Computed values

r2SCAN meta-GGA predicts that Nb3Au2 in I4/mmm, #139 (ε_[001] = +1.5%, uniaxial) has a mean transverse strain of -0.493 %.
GGA-PBEsol predicts that MnCoFe2 in P4/mmm, #123 (ε_[001] = +1.5%, uniaxial) has a mean transverse strain of -0.640 %.
HSE06 hybrid DFT predicts that GeS2 in I-42d, #122 (ε_[001] = +1.5%, uniaxial) has a mean transverse strain of -0.770 %.
GGA-PBEsol predicts that RhCo3 in P-6m2, #187 (ε_[0001] = -0.5%, uniaxial) has a mean transverse strain of 0.115 %.
GGA-PBEsol gives UCoAl4 in P-62m, #189 (ε_[0001] = +3%, uniaxial) a mean transverse strain of -0.797 %.
HSE06 hybrid DFT predicts that AgAlSiTe4 in I-4, #82 (ε_[001] = +2.4%, uniaxial) has a mean transverse strain of -0.895 %.
HSE06+D3 predicts that Sn4GeS4Se6 in P3m1, #156 (ε_[0001] = +2.4%, uniaxial) has a mean transverse strain of -0.079 %.
HSE06 hybrid DFT gives Ge3SnSe2Te2 in P4mm, #99 (ε_[110] = +1.6%, uniaxial) a mean transverse strain of -0.084 %.
r2SCAN+D3(BJ) gives VPt3Se6Te2 in P3m1, #156 (ε_[11-20] = +2%, uniaxial) a mean transverse strain of -0.859 %.
r2SCAN+rVV10 predicts that α-PbO (ε_[110] = +1%, uniaxial) has a mean transverse strain of -0.402 %.
r2SCAN meta-GGA predicts that W4Mo3 in I4/mmm (+2% uniaxial strain along [110]) has a mean transverse strain of -0.552 %.
r2SCAN meta-GGA gives wurtzite InSb in P63mc, #186 (ε_[0001] = +1.2%, uniaxial) a mean transverse strain of -0.199 %.